First-principles data

compound	symmetry	system	method	remark	result	expt.
SrAl2Si2	-	(11-20)-oriented slab, ≈8-Å-thick layer, indices in the ordered crystal's lattice basis	PBE	-	ionization potential (IP) 3.74 eV	-
SnGeO4	P-421m	(100) surface, 7.0 Å film	PBE	-	surface energy σ 0.89 J m-2	-
TiTaSi4	F222, #22	(110)-oriented surface, 4.1-Å-thick slab	r2SCAN+rVV10	-	near-Fermi-level density of states (DOS, window half-width ≈ 0.2 eV) 0.475 states/eV per atom	-
Ga4P3N	P-43m, #215	-	RPBE	doubtful	near-Fermi-level density of states (DOS, window half-width ≈ 0.4 eV) 0.030 states/eV per atom	-
Sc5Al2N7	C2/m, #12	neutral Al_Sc center (site 3 of 3), pure-element reservoirs, 42-atom supercell	SCAN	doubtful: it includes the strain energy of another functional's geometry	E_form 1.81 eV	-
Hf2ZrTiN4Br4	Fmm2, #42	free-standing 2D crystal, thickness of 2 layers	rev-vdW-DF2	doubtful	ionization potential (IP) 6.65 eV	-
MoSi2-type Hf2Cu	-	(110)-oriented surface, 4.4-Å-thick slab	LDA	-	average nearest-neighbour interatomic distance 2.549 Å; slab thickness between the outermost nuclei 2.023 Å; closest atom–atom distance 2.549 Å	-
Cd3F2Cl4	I4/mmm	-	LAK	doubtful: it includes the strain energy of another functional's geometry	formation enthalpy -1.73 eV per atom	-
paratellurite (TeO2)	-	(001)-oriented surface, 7.4-Å-thick slab	PBE	-	computed band gap 3.34 eV	bulk TeO2 (α, P41212): optical gap 3.75 eV
orthorhombic PtSi	-	(001)-oriented surface, 9.0-Å-thick slab	PET-OMAD-S (machine-learned potential)	-	surface energy σ 1.68 J m-2	-
LaY3O6	P3m1, #156	(11-20)-oriented surface, 7.4-Å-thick slab	PBEsol	-	ionization potential (IP) 4.28 eV	-
GaAlPSb	Pmm2	neutral Sb-on-Ga antisite, 32-atom cell, from the pure elements	PET-OMat-S (machine-learned potential)	-	E_form 1.57 eV	-
Pb2SSe	R3m, #160	(11-20)-oriented surface, 8.4-Å-thick slab	PBEsol	-	conduction band minimum below the vacuum level 3.52 eV	-
Sr2ZrRuO6	I4/m, #87	neutral Va_O center (6-fold site), 30 atoms per supercell	r2SCAN	-	near-Fermi-level density of states (DOS, window half-width ≈ 0.4 eV) 0.242 states/eV per atom; spin polarization near EF -98.49 %; total magnetic moment per cell 6 μB; largest atomic spin magnetic moment 2.068 μB	-
WMoSe4	P-6m2	neutral Se vacancy (next to 3 W), under +0.75% of biaxial strain in the (0001) plane, 24-atom cell, from the pure elements	LDA	doubtful: it includes the strain energy of another functional's geometry	E_form 3.41 eV	-
NaMg4LaBi4	P2/m	-	MS2	doubtful: it includes the strain energy of another functional's geometry	formation enthalpy -0.48 eV per atom	-